Computed values

[r²SCAN+rVV10] lithium metaborate [P2/c]: formation energy = -2.54 eV per atom; vs experiment: LiBO2 (P21/c): formation enthalpy = -1019.2 kJ/mol (298.15 K)
[r2SCAN] Lu₃Ir₇B₂ [R3̄m]: formation energy = -0.79 eV per atom
[r2SCAN] RbY₂Cl₇ [Cmmm]: formation energy = -2.57 eV per atom
[r2SCAN] CaZn₂ [I4₁/amd]: formation energy = -0.28 eV per atom; vs experiment: CaZn2 (Imma): formation enthalpy = -22.5 kcal/mol (298 K)